* amorphous Si3N4, surface groups: 4.3 NH2/nm² + 4.3 NH/nm², full inhibitor layer of butanethiol (bound by BuSH + NH2* → C4H9S* + NH3), 2.6 molecules per nm² in a 1.16 nm² surface cell: r²SCAN+rVV10 (remark: one patch of a glass that a learned potential made; the slab has a lower form; this layer may not form) mean length of the S-Si bonds to the surface 2.16 Å, mean Bader charge of a molecule's largest adsorbed fragment -0.72 e, change in the cell's dipole moment from the uninhibited surface (positive if its positive end points outward) -0.31 e Å
* cyclo[C(CH3)CH2CH2CH2CH] adsorbed on Ir(111): r²SCAN+rVV10//rev-vdW-DF2 (remark: the same calculation in rev-vdW-DF2 missed its lab check) adsorption energy (negative if bound) -1.75 eV, formation energy (against CH4(g) and H2(g)) 4.19 eV
* second transition state (TS2) in the mechanism by which HF cleaves the Si–O bond of Si(OSiH3)(OH)2-OSiH3 (a cluster representing SiO2) in water, 1 further explicit water, etchant at 1 mol/L, associative path; at this point: 2 H transfers: ωB97M-V/SMD//B3LYP-D4 Si-O Wiberg bond order (bond to the leaving group) 0.54, intrinsic atomic orbital charge on the central Si 1.91 e, intrinsic atomic orbital charge on the leaving O -1.02 e
* Ag2ScAl in Fm-3m, No. 225, at the r2SCAN equilibrium geometry: r²SCAN+SOC mean Fermi velocity 6.74 ×10⁵ m/s
* InAl7N8 in Cm, No. 8, Zn_Al center, chemically ordered alloy, 4b position with a first shell of 4 N at a mean radius of 1.90 Å, μ − μ_element = -0.03 eV for Zn and -3.06 eV for Al: r²SCAN with HSE06 band edges + a polaron self-interaction correction (remark: not checked against measurements) formation energy with Fermi level at valence band top (charge 0) 1.52 eV
* clean Co(0001), reacted AsH3 (split into As (on Co) and 3 × H (on Co)), adsorbate coverage of 1.19 per nm²: r²SCAN on r²SCAN+rVV10 geometries (remark: other products may be lower) work function with the adsorbate 5.01 eV
* the reaction cyclo[C(CH2CH3)(O)CHCHCHCH]* → (EtCp)* + O* on Mo(110): r²SCAN+rVV10//rev-vdW-DF2 (remark: not checked against measurements) reaction energy (each species adsorbed separately) -1.63 eV
* cleavage of the (CH3)2CHNC(CH3)2–H bond in gas-phase NiPr2, parent molecule: diisopropylaminyl radical: PBE0-D3(BJ)//ωB97X-D3(BJ) (remark: not checked against measurements) bond dissociation energy at 0 K 1.26 eV
* amorphous SiO2 of ordinary density, built by bond switching, one CH4 molecule, at one cell's bottleneck, in a ring of 7 Si and 7 O atoms, centred 2.22 Å from the nearest atom of the undisturbed glass, closest contact H to O 2.11 Å, at the transition state: r²SCAN+rVV10 (remark: the glass is a bond-switching model) Bader charge of the molecule 0.01 e, longest bond length in the molecule 1.084 Å, largest displacement of an atom of the glass 0.46 Å, strain energy of the glass 0.55 eV
* polar Pca2₁ phase of HfO2 with 6.25 cat.% Si, σ = 0, Hf30Si2O64 SQS (one configuration), monodomain, direction 1 = longest axis, direction 3 = +P defined from the fluorite structure: LDA (remark: not checked against measurements) piezoelectric constant d33,f of a clamped film (along c) -4.46 pm/V
* alpha-Al2O3, Cu_i center, direction-averaged, defect charge +1, carrier-phonon scattering not included: r²SCAN + T-matrix and Boltzmann transport (remark: this method missed its lab check on dopants that give free carriers; the defect's scattering is probably a little low; rough, as an atom is too loosely held to be harmonic) lattice thermal conductivity at 300 K (1e17 defects/cm³) 39.5 W/(m K), lattice thermal conductivity at 300 K (1e18 defects/cm³) 39.4 W/(m K), lattice thermal conductivity at 300 K (1e19 defects/cm³) 38.0 W/(m K), lattice thermal conductivity at 300 K (1e20 defects/cm³) 30.0 W/(m K), lattice thermal conductivity at 300 K (1e21 defects/cm³) 14.6 W/(m K)
* gas-phase dissociative electron attachment e⁻ + Cu(allyl)2 → Cu(allyl)⁻ (rearranged) + allyl: ωB97M-V//ωB97X-D3(BJ) (remark: not checked against measurements) thermochemical threshold energy at 0 K 0.80 eV
* unpassivated silicon (100) in the p(2×2) tilted-dimer structure, C atom (in C6H16NSi; bonded to H, 2 C and N; one of 2 alike) of reacted SiH3(NiPr2) (split into C6H16NSi (on Si) and H (on Si)), adsorbate coverage of 0.85 per nm²: PBEsol ΔSCF on r²SCAN+rVV10 geometries (remark: its lab check passed, but had no case like this; other products may be lower) core-level C 1s binding energy (from the vacuum level of the adsorbate-free surface, calibrated to one measured line) 291.28 eV
* one Ir atom on free-standing monolayer 1H-MoS2 with two S vacancies, one in each face and as close as they can be, at 4% biaxial tension: HSE06+rVV10 on r²SCAN+rVV10 geometries (remark: not checked against measurements; leaving the opening costs more) barrier to pass through the sheet from where it lands 0.55 eV
* amorphous WO3, OH coverage 4.1 nm⁻² (native WOx model), reaction MoCp2H2 → MoH(C5H5)2* + H* (MoCp2H2 = bis(cyclopentadienyl)dihydridomolybdenum), 1.46 nm² surface unit cell: rev-vdW-DF2//r²SCAN+rVV10 (remark: not checked against measurements; one patch of a glass that a learned potential made) reaction energy (from the separated reactants to the adsorbed products) -0.50 eV
* hydrogen-passivated silicon (001) 2×1 surface with one buried Ge atom just under the reaction site, reaction SiCl2(g) + H* → SiHCl2* (insertion in a surface bond) at a surface Si atom, surface cell area 2.36 nm²: ωB97M-V//r²SCAN+rVV10 (remark: not checked against measurements) activation barrier (from the adsorbed state) 0.83 eV, transition-state energy (relative to the separated reactants) 0.28 eV, reverse barrier 2.06 eV, overall barrier (largest rise from any state to a later one) 0.83 eV
* near-interface oxygen vacancy in a-Al2O3/a-In3GaZn2O8, 1.4 Å deep in the a-In3GaZn2O8 layer measured from interface 2, bonded to 1 Ga, 2 In and 1 Zn: r2SCAN (remark: one site in one model; one charge is only metastable; the glass itself may hold the carrier; not converged with the cell's size; a lower structure may be missing; the same calculation in HSE06 missed its lab check) transition level above valence band of amorphous In3GaZn2O8 (+2/+1) 1.54 eV, transition level above valence band of amorphous In3GaZn2O8 (+2/0) 1.30 eV
* non-polar orthorhombic (Pbcn) Hf0.5Zr0.5O2 with Lu on 3.12% of the cation sites and Ta on 3.12% of the cation sites, stress-free, one quasi-random Hf15Zr15LuTaO64 cell: r²SCAN+rVV10 effective coordination number of Lu 5.9, mean bond length of Lu 2.190 Å, effective coordination number of Hf 5.8, mean bond length of Hf 2.080 Å, effective coordination number of Zr 5.8, mean bond length of Zr 2.095 Å
* gaseous TiCl(NMe2)⁻, doublet, anion of: chloro(dimethylamido)titanium: PBE0-D3(BJ)//ωB97X-D3(BJ) (remark: a ground state's spin is unsure) electronic energy of the quartet relative to the doublet -0.01 eV
* clean AlN(10-10), reaction Hf(NMe2)4 → Hf(NMe2)3* + NMe2* (dissociative adsorption), surface cell area 0.93 nm²: r²SCAN+rVV10 (remark: not checked against measurements) reaction energy (from the separated reactants to the product) -5.32 eV, reaction energy (from the separated reactants to the product, at the best site found) -5.69 eV
* HfCp(NMe2)3 adsorbed on bare bixbyite In2O3(111), coverage 0.56 per nm², reacted: split into HfC11H22N3 (on O) and H (on O), 1 C-H bond opened: r²SCAN+rVV10 (remark: not checked against measurements; electrons probably enter the slab's conduction band, so it's sensitive to the cell and method; other products may be lower) reactive adsorption energy from the gas (negative if exothermic) -1.90 eV
* gas-phase dissociation SnCpMe3⁻ (rearranged) → SnCpMe2 + CH3⁻: ωB97M-V//ωB97X-D3(BJ) (remark: not checked against measurements) dissociation energy at 0 K 2.90 eV
* amorphous In-Ga-Zn-O (In:Ga:Zn = 1:1:2), O atom (bonded to 1 In, 1 Ga and 2 Zn; 3.11 Å from the defect) at interstitial H (charge -1; as H on metal; nearest metals Ga at 1.6 Å, Ga at 2.4 Å, In at 2.4 Å, Zn at 2.5 Å and Zn at 3.2 Å): LAK on r²SCAN geometries (remark: such values missed their lab check; a learned potential made the glass; usually not the lowest form at this charge) quadrupole coupling C_Q of ¹⁷O 3.41 MHz
* gas-phase dissociative electron attachment e⁻ + Zr(NMe2)2(OH) → Zr(NMe2)2⁻ + OH: r²SCAN-D4//ωB97X-D3(BJ) (remark: not checked against measurements) thermochemical threshold energy at 0 K 5.20 eV
* the gas-phase dissociation MgEt(NH2)⁺ → MgEt + NH2⁺: ωB97M-V//ωB97X-D3(BJ) (remark: not checked against measurements) dissociation energy at 0 K 6.63 eV
* slab model of the orthorhombic Pbcn HfO2 (101) surface (free-standing, 12 cation layers), indices based on a 4.9 × 5.7 × 5.2 Å unit cell, bare surfaces: r²SCAN+rVV10 (remark: not checked against measurements; the k-mesh can miss a band edge) ionisation energy (mean of both faces) 6.76 eV, electron affinity (mean of both faces) 2.34 eV, computed band gap (counting any surface states) 4.4 eV
* one Sb atom on free-standing pristine monolayer 1H-NbS2: RPBE on rev-vdW-DF2 geometries (remark: not checked against measurements) barrier to pass through the sheet from where it lands 5.27 eV
* the aqueous reaction CH3C(O)OOH + SiH(OH)(SiH3)(SnH3) → CH3COOH + Si(OH)2(SiH3)(SnH3), undissociated molecules at 1 mol/L in pure water, no explicit solvent: ωB97M-V/SMD//B3LYP-D4 (remark: checked against only a few measurements) Gibbs energy of reaction at 25 °C -435.0 kJ/mol, electronic energy of reaction -442.9 kJ/mol
* amorphous InGaZnO4, O atom (bonded to 1 In, 1 Ga and 1 Zn; 3.60 Å from the defect) at an O vacancy holding one H (charge +1; as H on metal; the missing O was bonded to 1 In, 1 Ga and 1 Zn; nearest metals Zn at 1.9 Å, Ga at 2.0 Å, In at 2.2 Å, Ga at 2.6 Å and Ga at 2.9 Å): HSE06 on r²SCAN geometries (remark: such values missed their lab check; a learned potential made the glass) quadrupole coupling C_Q of ¹⁷O 4.20 MHz
* anatase TiO2 with 2 Bi for Ti and 1 O vacancy in 16 formula units, lowest arrangement found, stress-free, space group P-1, the ideal anatase cell's axes a ≤ b, single domain at 0 K and fixed strain: r²SCAN+rVV10 with PBEsol's Born charges and ε∞ (remark: this method missed its lab check; the anatase cell is partly reconstructed) permittivity between fields of ±1 MV/cm (along b) 46.4, polarization induced by 1 MV/cm (along b) 4.02 μC/cm², energy density stored at 1 MV/cm (along b) 2.02 J/cm³
* gaseous GaCl2(NH3), name: amminedichlorogallium: CCSD(T)//ωB97X-D3(BJ) (remark: not checked against measurements) vertical ionization energy 7.98 eV, adiabatic ionization energy 6.62 eV, vertical electron affinity 1.45 eV, adiabatic electron affinity (the anion is in loosely held pieces) 2.42 eV, anion vertical detachment energy (the anion is in loosely held pieces) 4.01 eV
* CuAl2 in I4/mcm, F migration by the interstitial mechanism: r2SCAN (remark: not checked against measurements) migration barrier for diffusion along [001] (without zero-point energy) 0.28 eV, migration barrier for diffusion along [001] (with zero-point energy) 0.25 eV